Computed values

1. BiOBr monolayer in contact with ZrSiTe: r2SCAN+rVV10 with HSE06 band edges (remark: this method failed a lab check: a barrier's change between two contacts, against spectra) electron barrier -0.052 eV
2. CaNiRh2B (space group P4/mmm): r2SCAN + spin-orbit coupling magnetic anisotropy constant 0.020 MJ/m³, magnetic anisotropy energy 0.0086 meV per magnetic atom
3. Cu1 Nb3 O8 (space group P2₁/c), Mg-on-Cu substitution (MgCu), under the most favorable growth conditions for the defect: r2SCAN with HSE06 band edges (remark: further charges may be stable) formation energy with Fermi level at valence band top (charge +1) -0.43 eV, formation energy with Fermi level at valence band top (charge 0) 1.11 eV
4. As1 S3 Sb1 (space group Pnma), free carriers (electrons): HSE06 + spin-orbit coupling highest power factor over relaxation time (with a coefficient of at least 100 microvolt per K, 300 K) 13 ×10¹⁰ W/(m K² s)
5. Sc2IrAuC (space group P4/mmm), 197Au Mössbauer spectrum: DFT-r2SCAN quadrupole splitting (Au) -0.50 mm/s, field gradient Vzz (Au) -4.75 ×10²¹ V/m², field gradient's asymmetry (Au) 0.00
6. As1 Ge1 K1 Se3 (space group P2₁/m): r2SCAN+rVV10 shifted to the HSE06 gap onset of direct absorption at 10 per μm 1.63 eV
7. ordered Hf₀.₅Zr₀.₅Au₂ (space group P4/mmm): DFT-r2SCAN field gradient Vzz (Hf) -3.28 ×10²¹ V/m², quadrupole coupling size (Hf) 267 MHz, highest NQR line (Hf) 57.2 MHz, field gradient Vzz (Zr) -0.27 ×10²¹ V/m²
8. Au1 La1 Sb2 (space group P4/nmm): rev-vdW-DF2 elastic constant C11 112 GPa, elastic constant C12 49.8 GPa, elastic constant C13 55.2 GPa, elastic constant C33 86.0 GPa, elastic constant C66 43.1 GPa
9. C₁₄H₁₈HgI₂N₂ (space group P1̄): r2SCAN+rVV10 field gradient Vzz (Hg) -24.2 ×10²¹ V/m², field gradient's asymmetry (Hg) 0.63, quadrupole coupling size (Hg) 227 MHz, highest NQR line (Hg) 121 MHz
10. ordered InAs₀.₇₅P₀.₂₅ (space group Pmm2), missing As atom (VAs), on the 1c site with fractional coordinates (0.5, 0, 0.25): DFT-HSE06 transition level above valence band (+3/+1) 0.18 eV, transition level below conduction band (+3/+1) 0.45 eV, transition level above valence band (+1/0) 0.64 eV, transition level below conduction band (+1/0) 0.00 eV
11. F1 S1 Tb1 (space group P4/nmm), N-on-S substitution (NS), under the most favorable growth conditions for the defect: r2SCAN with HSE06 band edges formation energy with Fermi level at valence band top (charge +2) 1.18 eV
12. Ni2IrPt3 (space group Cmmm): DFT-r2SCAN field gradient Vzz (Ir) 2.11 ×10²¹ V/m², field gradient's asymmetry (Ir) 0.55, quadrupole coupling size (Ir) 41.5 MHz, highest NQR line (Ir) 21.8 MHz